orthorhombic Lu(NO₂)Cl₂ in Amm2, orthorhombic by HSE => computed band gap 4.2 eV
orthorhombic CaMgAg in Pnma, orthorhombic, wavelength: 350, thickness: 10 by PBEsol, for the best-conducting or the mean polarisation (remark: above a zero of ε1 at 4.72 eV that is too damped to count) => energy of the lowest plasmon for the best-conducting or the mean polarisation 9.32 eV